{"formula": "ZnGeN2 (11-20) surface", "sg": "R3m", "case": "film 4.8 angstroms in thickness", "xc": "PET-OMAD-S (machine-learned potential)", "γ_surf [J/m^2]": 1.4}